Computed values

wolframite-type scandium tantalate; DFT (PBE); formation energy: -3.19 eV per atom
ordered PbS$_{0.5}$Se$_{0.5}$ (space group R$\bar{3}$m); r2SCAN meta-GGA (remark: doubtful: it includes the strain energy of another functional's geometry); formation energy: -0.69 eV per atom
(110)-oriented InKS$_2$ surface (space group I$\bar{4}$2d), 5.1 Å thick; PET-OMAD-S (machine-learned potential); surface energy: 0.18 J/m²
ordered Ga$_{0.5}$Al$_{0.5}$P (space group P$\bar{4}$m2), neutral P-on-Al antisite defect (P$_{\mathrm{Al}}$), 32-atom cell, μ$_i$ = μ$_i$(pure element); MACE-MPA-0 (machine-learned potential); formation energy: 2.68 eV
Ce$_2$O$_3$ (cerium(III) oxide), (0001) thin film, ~12 Å thick; r2SCAN meta-GGA; magnetic moment: 0.40 μB per atom
BiCrO$_3$ (bismuth chromite) (space group R32); MACE-MPA-0 (machine-learned potential); bulk modulus: 145 GPa
layered alpha-lithium aluminate; DFT (PBE); calculated smallest direct gap: 6.597 eV
alpha-germanium selenide (space group Pnma), 2D sheet, number of layers: 2; rev-vdW-DF2 (remark: doubtful); cleavage energy: 0.47 J/m²